Task: estimate the r2SCAN+rVV10 result for nickel(II) pyrovanadate (C2/m, No. 12) (remark: doubtful: it includes the strain energy of another functional's geometry).
Answer: heat of formation -2.05 eV atom⁻¹

Q: What does vdW-DF-C09 give for a slab cut parallel to the (10-10) plane of TiCoGe (around 10 Å in thickness, indices relative to the ordered structure's axes, outermost Co exchanged for Pd)?
A: The E_vac − E_F is 4.77 eV.

Q: What does DFT (PBEsol) give for a Pd5Te(010) slab (C2/m, No. 12) (4.0 Å slab)?
A: The E_vac − E_F is 4.72 eV.

Task: estimate the PET-OMat-S (machine-learned potential) result for LaFeCN (P4/nmm).
Answer: elastic stiffness constant C44 57.81 GPa, polycrystalline Poisson's ratio ν (Hill average) 0.323, speed of sound (longitudinal, polycrystalline) 5.875 km/s, transverse wave speed c_T in a polycrystalline solid 3.004 km/s and Θ_D (elastic) 434.8 K

Task: estimate the DFT (PBEsol) result for the (101) surface of MoRh3Zn2 (P4/mmm) (8.2 Å film).
Answer: surface energy γ 2.45 J/m²

Q: What does HSE06 hybrid DFT give for a nanosheet of Cu2MoSe4 (I-42m, No. 121) (4 ML)?
A: The calculated E_gap is 1.65 eV.

Task: estimate the r2SCAN meta-GGA result for an AgCu6(010) slab (Immm, No. 71) (3.5 Å slab) (remark: doubtful).
Answer: density of states within about 0.2 eV of the Fermi energy 0.354 states/eV per atom

Q: What does r2SCAN meta-GGA give for a Ca2CuFeO3Se(100) slab (P4/nmm, No. 129) (7.6 Å slab)?
A: The E_vac − E_F is 3.64 eV.

Task: estimate the HSE06+D3 result for YHSe2 (P21/m).
Answer: cell length a 5.613 Å, cell parameter along the b axis 4.155 Å, cell parameter along the c axis 8.490 Å, calculated density 4.157 g/cm^3, mean nearest-neighbour distance 2.143 Å and ∠(a, c) of the conventional cell 90.69 deg

Q: What does DFT-LDA give for a Pd2NiSn4(11-20) slab (R-3m, No. 166) (10.5 Å slab)?
A: The density of states within about 0.2 eV of the Fermi energy is 0.517 states/eV per atom.

Task: estimate the AM05 result for an Au2Ag8In(110) slab (C2/m, No. 12) (7.9 Å slab) (remark: doubtful).
Answer: density of states within about 0.2 eV of the Fermi energy 0.320 states/eV per atom

Task: estimate the HSE06 hybrid DFT result for the V_Pt× defect in Ti2Pt2InSb (I-42d, No. 122) (supercell size: 24 atoms).
Answer: calculated largest energy gap near the Fermi level 0.597 eV and calculated highest occupied to lowest unoccupied eigenvalue gap 0.597 eV

Task: estimate the HISS result for a slab cut parallel to the (110) plane of BaPdGa (film thickness ~10 Å, plane indexed on the ordered lattice).
Answer: calculated E_gap 0.00 eV

Task: estimate the HSE06 hybrid DFT result for the (010) surface of AlNbO4 (P21212) (4.9 Å film).
Answer: mean nearest-neighbour distance 1.823 Å, separation of the film's two opposite outermost atomic planes 4.077 Å and smallest interatomic separation 1.813 Å

Q: What does SOGGA give for IrAgAuZn6 (Cm, No. 8) (remark: doubtful: it includes the strain energy of another functional's geometry)?
A: The heat of formation is -0.18 eV atom⁻¹.

Task: estimate the r2SCAN meta-GGA result for the S_P defect (site 1 of 8) in In3Al5P8 (R3m, No. 160) (1 out of 24).
Answer: cell length a 3.980 Å, cell parameter along the c axis 78.24 Å, mean distance between the dopant and its 4 nearest neighbours 2.538 Å and ΔV_atom/V_atom -0.123 %